polycrystalline L12 Al3Sc interconnect line with no liner, trench depth = 2 × width, 295 K, diffuse wall scattering, grains as long as the line is wide
functional: r2SCAN + a Boltzmann-Landauer line model
remark: not checked against measurements; some of the line model's inputs missed their lab checks; the comparison may favor copper; the grain boundaries' resistance may depend on the cell
ratio of its resistance to that of a Cu line with a 2 nm liner at 10 nm trench width: 1.58
ratio of its resistance to that of a Cu line with a 2 nm liner at 20 nm trench width: 2.71
ratio of its resistance to that of a Cu line with a 2 nm liner at 50 nm trench width: 3.44

GaP in F-43m, cubic, Bi substituting for P at the (110) antiphase boundary, after shear displacement parallel to the boundary plane, starting from the ideal structure, defect charge q = 0
functional: r2SCAN (VASP)
Bader charge of Bi at the site nearest the fault plane: 0.0 e
d_min(Bi–P) at the site closest to the fault plane: 2.568 Å
off-center displacement of Bi at the site closest to the fault plane: 0.11 Å
Bader charge of Bi far from the fault: -0.4 e
d_min(Bi–Ga) far from the fault: 2.601 Å
Bi off-site displacement (far from the fault plane): 0.00 Å

gas-phase dissociative electron attachment e⁻ + Si(O)Me2 → SiMe2 + O⁻
functional: PBE0-D3(BJ)//ωB97X-D3(BJ)
remark: not checked against measurements
E_th (thermochemical, 0 K): 5.11 eV

a single Cu adatom on Mo(110) with Bi in a quarter of its top layer
functional: r2SCAN+rVV10
remark: the added element's arrangement is assumed
nearest-neighbor Mo distance at the saddle point of the minimum-barrier hop: 2.40 Å
adatom height at the transition state of the easiest hop, relative to the clean surface's outermost atom: 1.39 Å
Bader charge at the saddle point of the lowest-barrier hop: -0.09 e
Hirshfeld spin moment (absolute value) of the diffusing adatom at the top of the lowest hopping barrier: 0.00 μ_B

gas-phase reaction SiI3OCH3 → SiHI3 + HCHO
functional: transition-state theory on CCSD(T)//PBE0-D3(BJ) with Lindemann falloff
remark: the same calculation in ωB97M-V missed its lab check on main-group rates
log10 of the rate constant in s⁻¹ at 300 °C in 100 Pa of N2: -17.2

bare C54-TiSi2(001), I atom (bonded to Hf, and to Ti of the surface; one of 4 alike) of intact adsorbed HfI4, coverage 0.64 per nm²
functional: RPBE ΔSCF on r2SCAN+rVV10 geometries
remark: not checked against measurements; the thin slab distorts; the surface is metastable, as it has a lower form
I 3d5/2 XPS chemical shift referenced to I bonded to Hf in the free HfI4 molecule after addition of the adsorbate-free surface's work function: -2.79 eV

perovskite-phase BaTiO3 with Hf occupying 2 of the Ti sites in 8 formula units, unstressed Cm phase, single quasi-random configuration, pseudocubic frame with a ≤ b ≤ c
functional: DFT-PBEsol
remark: not checked against measurements
a: 4.016 Å
b-axis length: 4.016 Å
lattice parameter c: 4.095 Å
formula-unit volume: 66.03 Å³
mean metal–anion–metal bridging angle between octahedra: 173.0 °
max. cell-angle deviation from 90°: 0.2 °

gas-phase dissociation Mo(iPrCp)2H2 → Mo(iPrCp)H2 + iPrCp
functional: B2GP-PLYP-D3(BJ)//ωB97X-D3(BJ)
remark: not checked against measurements
energy required to break the bond at T = 0 K: 5.54 eV

a-InGaZnO4 (6.9 OH/nm²), N atom (bonded to 2 C and Si; accepting an H bond from O) of intact adsorbed SiH(NMe2)3, adsorption density 0.86 nm⁻²
functional: HSE06 ΔSCF on r2SCAN+rVV10 geometries
remark: not checked against measurements; one small patch, and a learned potential made the glass; the surface is metastable, as it has a lower form; at best metastable, as a reacted form is lower
ΔBE(N 1s) vs. N bonded to 2 C and Si in SiH(NMe2)3(g): -0.44 eV

180° (010) wall between ferroelectric domains of Pca21 orthorhombic ZrO2, Pbca-like wall (tetragonal pattern reversed, polar layers in register), -1% biaxial strain across the polar axis
functional: DFT-r2SCAN
remark: not checked against measurements
areal energy density of the domain wall: -31.9 mJ/m²
barrier for the whole wall to move one step with oxygen crossing the cation plane: 177.0 mJ/m²
polarisation change across the domain wall, with oxygen crossing the cation plane: 133.3 μC/cm2

Ge5Ir3Y2 in Ibam, orthorhombic, r2SCAN cell and atomic positions, with b > a > c
functional: PBEsol + Boltzmann transport with a constant mean free path
remark: the same calculation in r2SCAN missed its lab check
ordinary R_H at 295 K (H ∥ a, low-field limit, negative if electron-like): 3.14 ×10⁻¹⁰ m³/C
normal Hall coefficient at 295 K (low field along b, negative for n-type conduction): -0.202 ×10⁻¹⁰ m³/C
R_H (ordinary, B → 0, B ∥ c, T = 295 K, negative if electron-like): 8.42 ×10⁻¹⁰ m³/C
directional mean of the ordinary Hall coefficient for ω_cτ ≪ 1 at 295 K (R_H < 0 for electrons): 3.79 ×10⁻¹⁰ m³/C

gas-phase reaction HfCpCl3 + Si(CH3)(OSiH3)3 → Hf(CH3)Cl3 + Si(OSiH3)3(cyclo[CHCHCHCHCH]), second reactant: a molecular model of a methyl; surface modeled: a low-k organosilicate
functional: transition-state theory with Eckart tunneling on PW6B95-D3(BJ)//ωB97X-D3(BJ)
remark: not checked against measurements; another of the model's groups binds in the highest saddle, which may lie too low; part of the path wasn't followed, so the barrier may be higher
common logarithm of the high-pressure limiting rate coefficient in cm³ molecule⁻¹ s⁻¹ at 100 °C: -49.0
common logarithm of the high-pressure limiting rate coefficient in cm³ molecule⁻¹ s⁻¹ at 200 °C: -42.4
common logarithm of the high-pressure limiting rate coefficient in cm³ molecule⁻¹ s⁻¹ at 300 °C: -38.0
common logarithm of the high-pressure limiting rate coefficient in cm³ molecule⁻¹ s⁻¹ at 400 °C: -34.9

otherwise clean silicon (001) surface with 2×1 periodicity and a single carbon atom immediately below the reaction site, reaction SiH2* → SiH* + H* (decomposition of an adsorbed fragment; the group's H moves to a surface Si atom that is two bonds from its site) bridging the two atoms of one dimer (Si and Si), lateral cell area of 2.36 nm²
functional: r2SCAN+rVV10
remark: not checked against measurements
ΔE_rxn: -0.51 eV

SiHN(CH3)2 adsorbate on a Sc/Si-terminated ScSi(010) slab (bulk axes c < a < b)
functional: rev-vdW-DF2
remark: the program warned about an electronic state
d(Si–H) in the adsorbate: 1.60 Å

a Si dangling bond (backed by one Ge, one O and one Si) near the interface of HfO2/SiO2 on Si0.5Ge0.5(001) strained to Si, 0.4 Å into the Si0.5Ge0.5 from interface 4, the lower (001) face of Si0.5Ge0.5 against SiO2, total charge 0, reaction: Si• + H2 → Si-H + H
functional: DFT-r2SCAN
remark: one path at one site in one model; the released atom ends up bonded, not free; the same calculation in HSE06 missed its lab check
E_IS − E(DB⁰) − E(H2, gas): -0.18 eV
apparent reaction barrier measured from the isolated neutral dangling bond and gaseous H2: 0.82 eV
reaction energy from isolated reactants to isolated products: 1.02 eV

M-phase (P21/c) Hf0.5Zr0.5O2 (-101) film with 8 layers of metal ions and vacuum on both sides, ordering: alternating Hf/Zr planes, cell: 1×2, adsorbates: none
functional: r2SCAN+rVV10
remark: not checked against measurements
average cation Bader charge in cation layer 1 from the surface (averaged over both surfaces): 2.58 e
average cation Bader charge in cation layer 2 from the surface (averaged over both surfaces): 2.65 e
average cation Bader charge in cation layer 3 from the surface (averaged over both surfaces): 2.66 e
average cation Bader charge in cation layer 4 from the surface (averaged over both surfaces): 2.67 e

amorphous In-Ga-Zn oxide (In:Ga:Zn = 2:2:1), Ga atom (bonded to 4 O; 2.32 Å from the defect) at interstitial H (charge -1; as a hydroxyl; nearest metals Ga at 2.3 Å, In at 2.4 Å, In at 2.4 Å, Zn at 2.5 Å and Ga at 2.5 Å)
functional: HSE06 on r2SCAN geometries
remark: such values missed their lab check; a learned potential made the glass; it may ionize in a larger cell; metals trap two of the electrons, and in HSE06 such forms are almost never as stable as charge +1
⁷¹Ga C_Q: 17.6 MHz

gaseous Nb(OEt)3, name: triethoxoniobium
functional: r2SCAN-D4//ωB97X-D3(BJ)
singlet-to-triplet electronic energy change: 0.10 eV

gaseous TaCl3Br, name: bromotrichlorotantalum
functional: r2SCAN-D4//ωB97X-D3(BJ)
remark: not checked against measurements; a ground state's spin is unsure
adiabatic electron affinity: 1.78 eV
vertical photodetachment energy of the anion: 2.20 eV

gaseous Ru(CO)2(NH3), name: amminedicarbonylruthenium
functional: CCSD(T)//ωB97X-D3(BJ)
remark: not checked against measurements
vertical ionization potential: 6.93 eV
IP_ad: 6.82 eV
EA_vert: 0.49 eV
adiabatic electron affinity: 0.68 eV
vertical photodetachment energy of the anion: 0.76 eV

gaseous Ir(acac)⁺, doublet, cation of: (acetylacetonato)iridium
functional: ωB97X-D3(BJ)
charge on the Ir atom from Hirshfeld population analysis (HPA): 0.68 e
stockholder (Hirshfeld) charge of the coordinated acetylacetonate: 0.32 e
spin population (Hirshfeld) of the iridium atom: 0.99
Hirshfeld spin population on the acetylacetonato ligand: 0.01

gas-phase dissociative electron attachment e⁻ + GeHEt → GeEt + H⁻
functional: CCSD(T)//ωB97X-D3(BJ)
remark: not checked against measurements
E_th (thermochemical, 0 K): 2.21 eV

gaseous GaH2(OEt), name: ethoxodihydridogallium
functional: ωB97X-D3(BJ)
vibrational zero-point energy: 2.294 eV

the gas-phase dissociative electron attachment e⁻ + MoCl2Br2 → MoClBr2⁻ + Cl
functional: B2GP-PLYP-D3(BJ)//ωB97X-D3(BJ)
remark: not checked against measurements
E_th (thermochemical, 0 K): 1.03 eV